Q: What does r²SCAN give for an O atom (bonded to 1 In, 1 Ga and 2 Zn; 2.55 Å from the defect) at an O vacancy (charge 0; the missing O was bonded to 1 In, 1 Ga and 2 Zn; nearest metals Ga at 1.5 Å, In at 1.9 Å, Zn at 2.4 Å, Zn at 2.5 Å and Zn at 3.6 Å) in reduced-density amorphous InGaZnO4 (ρ = 5.24 g cm⁻³) (remark: such values missed their lab check; a learned potential made the glass)?
A: The quadrupole coupling C_Q of ¹⁷O is 3.86 MHz and the field-gradient asymmetry η is 0.54.

Q: What does r2SCAN-D4/SMD//B3LYP-D4 give for the aq. reaction producing HCl + Si(OH)(SiH3)3 from H2O + SiCl(SiH3)3 (in pure water, 1 M undissociated molecules, continuum solvation only) (remark: checked against only a few measurements)?
A: The Gibbs energy of reaction at 25 °C is 20.6 kJ/mol.

Q: What does transition-state theory on rev-vdW-DF2//r2SCAN+rVV10 give for the reaction Ru(tmm)(CO)3 → Ru(tmm)(CO)2* + CO (Ru(tmm)(CO)3 = tricarbonyl(trimethylenemethane)ruthenium) at a full inhibitor layer of butanethiol (bound by BuSH + OH* → C4H9S* + H2O; 3.8 per nm²), less one molecule per cell, on disordered RuO2/Ru(0001) with 3.8 OH nm⁻², a stand-in for ruthenium's native oxide (at a gas pressure of 10 Pa, in a 1.57 nm² simulation cell) (remark: not checked against measurements; a spectator ligand has slipped on or left its metal; an unconfirmed saddle; its electronic state is in doubt; one patch of a glass that a learned potential made; the reference layer relaxed to a lower form; with estimated vibrations)?
A: The log10 of the net rate per site in s⁻¹, ignoring competing reactions (150 °C) is -27.7, the log10 of the net rate per site in s⁻¹, ignoring competing reactions (250 °C) is -22.7 and the log10 of the net rate per site in s⁻¹, ignoring competing reactions (350 °C) is -19.2.

Task: estimate the RPBE//rev-vdW-DF2 result for CuO(iPr-amd) adsorbed on Cu(111) (iPr-amd: N,N'-diisopropylacetamidinate) (remark: the same calculation in rev-vdW-DF2 missed its lab check).
Answer: formation energy (against Cu(s), CH4(g), NH3(g), H2O(g) and H2(g)) 10.50 eV

Task: estimate the RPBE//r2SCAN+rVV10 result for the etch step *Ti + *OH + HBr(g) → *Ti-Br + H2O(g) (HBr turning OH into H2O) on hydroxylated anatase TiO2(001) surface with 4.7 terminal OH per square nanometre (cell area 1.28 nm²) (remark: not checked against measurements; a better way to the gas may need less).
Answer: desorption energy of the gaseous product 1.28 eV

Task: estimate the rev-vdW-DF2 result for the reaction SiN* → N* + Si* on Si-terminated Mo3Si(110).
Answer: N-Si distance in the transition state (breaking bond) 2.50 Å, magnitude of the transition state's imaginary frequency (rigid slab) 74 cm-1, net Bader charge on the adsorbate in the transition state -1.56 e and zero-point correction to the forward barrier -0.03 eV

Task: estimate the HSE06 on r2SCAN geometries result for a Zn atom (bonded to 4 O; 3.48 Å from the defect) at an O vacancy (charge 0; the missing O was bonded to 2 In and 1 Ga; nearest metals Ga at 1.5 Å, In at 1.8 Å, Zn at 3.2 Å, In at 3.3 Å and Zn at 3.4 Å) in a-In–Ga–Zn–O with cation ratio In:Ga:Zn = 5:1:6 (remark: such values missed their lab check; a learned potential made the glass; includes a lasting rearrangement of the glass).
Answer: quadrupole coupling C_Q of ⁶⁷Zn -21.3 MHz

Q: What does r2SCAN+rVV10 give for hexanethiol adsorbed on SiOCH, modeled as methylated amorphous SiO2 with 2.8 Si-CH3 and 1.4 OH per nm² (supercell area of 1.45 nm²) (remark: one patch of a glass that a learned potential made; the slab may have a lower form)?
A: The shortest distance from the molecule's S to the surface's H is 2.24 Å and the net Bader charge of the adsorbed molecule is 0.05 e.

Q: What does HSE06 on r2SCAN+rVV10 geometries give for a (111)-stacked superlattice of MgO and CaO, both in the sodium chloride structure (alternating 1 and 1 cation planes, zero stress) (remark: not checked against measurements)?
A: The energy relative to 0.5 rock-salt MgO + 0.5 rock-salt CaO is 191.8 meV per formula unit.

Task: estimate the RPBE//rev-vdW-DF2 result for the reaction Ti(NH3)CpCl3* → TiCpCl3* + NH3* on N/Ti-terminated TiN(100) (remark: this method puts whole depositions too far uphill).
Answer: reaction energy (each species adsorbed separately) -0.19 eV

Q: What does transition-state theory on rev-vdW-DF2//r2SCAN+rVV10 give for the reaction NH2* + HCOOH → O2CH* + NH3 on a-Si3N4 with an areal density of 4.3 per nm² for NH2 and 4.3 per nm² for NH (at a gas pressure of 10 Pa, in a 1.16 nm² simulation cell) (remark: this method missed its lab check on sticking probabilities; its edge-sharing tetrahedra may be unusually reactive; one patch of a glass that a learned potential made; the slab has a lower form)?
A: The log10 of the net rate per site in s⁻¹, ignoring competing reactions (150 °C) is 0.0, the log10 of the net rate per site in s⁻¹, ignoring competing reactions (250 °C) is 0.0, the log10 of the net rate per site in s⁻¹, ignoring competing reactions (350 °C) is 0.1 and the log10 of the net rate per site in s⁻¹, ignoring competing reactions (450 °C) is 0.1.

Q: What does r2SCAN + Boltzmann transport with a constant mean free path give for Rh2Lu Laves phase (r2SCAN-relaxed structure) (remark: this method missed its lab check; the bands' parts of the mean Hall coefficient nearly cancel, so unequal scattering could change even its sign)?
A: The ordinary weak-field Hall coefficient at 295 K (negative if electron-like) is 1.68 ×10⁻¹⁰ m³/C.

Q: What does PBEsol on HSE06 geometries give for a nitrogen dopant on an oxygen site in rutile tin dioxide (charge +2, spin 1/2, about C1 symmetry, nucleus: Sn with 6 O at 2.04 to 2.09 Å, 4.31 Å from the atom with the most spin) (remark: this charge is never the stable one)?
A: The net spin on the atom (in its Voronoi cell) is 0.000 electrons.

Q: What does r²SCAN give for Al4NiLu [No. 63] (r2SCAN-relaxed structure, a < c < b)?
A: The ballistic conductance per area (across the (001) plane) is 0.498 ×10¹⁵ S/m², the ballistic conductance per area (across the (100) plane) is 0.554 ×10¹⁵ S/m², the ballistic conductance per area (across the (010) plane) is 0.288 ×10¹⁵ S/m², the ballistic conductance per area (across the (110) plane) is 0.541 ×10¹⁵ S/m², the ballistic conductance per area (across the (101) plane) is 0.550 ×10¹⁵ S/m² and the ballistic conductance per area (across the (011) plane) is 0.467 ×10¹⁵ S/m².

Task: estimate the a collision-limit estimate on PBE0-D3(BJ) result for the gas-phase reaction CCl4 → CCl3 + Cl (remark: not checked against measurements).
Answer: log10 of an upper bound on the high-pressure rate constant in s⁻¹ (200 °C) -11.9, log10 of an upper bound on the high-pressure rate constant in s⁻¹ (300 °C) -6.7 and log10 of an upper bound on the high-pressure rate constant in s⁻¹ (400 °C) -3.1

Q: What does LAK ΔSCF on r2SCAN geometries give for an O atom (neighbours Ga at 1.92 Å (which has 4 O), Zn at 1.96 Å (3 O), Zn at 2.00 Å (4 O), Zn at 2.13 Å (4 O); 2.62 Å from the defect) at an O vacancy holding one H (charge +1; as H on metal; the missing O was bonded to 2 In and 2 Zn; nearest metals In at 2.0 Å, Zn at 2.2 Å, In at 2.3 Å, Zn at 2.6 Å and In at 3.4 Å) in a-In–Ga–Zn–O with cation ratio In:Ga:Zn = 4:2:3 (remark: not checked against measurements; a learned potential made the glass; without the cell's charged background, about 0.2 eV higher per unit of positive charge)?
A: The core-level O 1s binding-energy shift (relative to its element's mean in the defect-free film) is 0.53 eV.

Q: What does ωB97M-V/C-PCM//B3LYP-D4 give for the cleavage of the Si–Si bond in the Si cluster model SiH2(SiH3)-SiH3 by HF in water (direct mechanism with no adduct intermediate, 3 additional explicit waters, etchant concentration 1 mol/L) (remark: this method missed its lab check)?
A: The Gibbs energy barrier at 25 °C (largest rise from the reactants or any minimum reached first) is 113.1 kJ/mol and the log10 of the Eyring rate per bond in s⁻¹ (25 °C, 1 mol/L of etchant) is -7.0.

Q: What does PBE0-D3(BJ)//ωB97X-D3(BJ) give for gaseous VMe3 (name: trimethylvanadium) (remark: not checked against measurements)?
A: The vertical ionization energy is 7.90 eV, the adiabatic ionization energy (the cation is rearranged) is 6.48 eV, the vertical electron affinity is 0.78 eV, the adiabatic electron affinity is 1.04 eV and the anion vertical detachment energy is 1.25 eV.

Task: estimate the rev-vdW-DF2 result for a subsurface P interstitial in Al3Sc(111) (Al/Sc termination) (1.1 phosphorus atoms per nm², in the most stable of the sites lying up to 2.15 Å under the surface) (remark: a host atom moved far off its site; metastable, as a structure with a displaced host atom lies over 1 eV lower).
Answer: vibrational frequency of P in the fixed host (lowest of three modes) 221 cm⁻¹, vibrational frequency of P in the fixed host (middle of three modes) 234 cm⁻¹ and vibrational frequency of P in the fixed host (highest of three modes) 324 cm⁻¹

Q: What does ωB97M(2)//PBE0-D3(BJ) give for the gas-phase reaction AlMeCl2 → AlMeCl + Cl (remark: not checked against measurements)?
A: The bond dissociation enthalpy at 298 K is 496.5 kJ/mol.

Q: What does ωB97M-V//ωB97X-D3(BJ) give for gaseous InBr3(SMe2) (name: tribromo(dimethyl sulfide)indium) (remark: not checked against measurements; DFT may falsely share the charge between the ion's pieces)?
A: The adiabatic ionization energy (the cation is in loosely held pieces) is 9.07 eV.

Q: What does r2SCAN on HSE06 geometries give for a vacancy on the gallium sublattice in beta-gallium oxide (charge -1, spin 1, on the Ga site with 4 O at a mean 1.84 Å, about C2h symmetry, nucleus: O with 4 Ga at 1.88 to 2.10 Å, 2.74 Å from the atom with the most spin, mean of 4 alike)?
A: The quadrupole coupling eQVzz/h of ¹⁷O is -2.14 MHz and the net spin on the atom (in its Voronoi cell) is 0.031 electrons.

Task: estimate the rev-vdW-DF2//r2SCAN+rVV10 result for the reaction S(g) → S(surface) on initially bare Ni(111), after adsorbing 14.4 S per nm² (0.62 nm² cell) (remark: r2SCAN+rVV10 missed its lab check; a rebuilt layer, which a real surface needn't reach; its electronic state is in doubt).
Answer: mean reaction energy (from zero up to this coverage) -4.47 eV

Q: What does r²SCAN give for one nitrogen atom introduced into the amorphous Ta2N structure (avg. over cells, site of lowest energy) (remark: a learned potential made the glass)?
A: The distance from N to the nearest host atom is 2.11 Å and the coordination number of N is 5.7.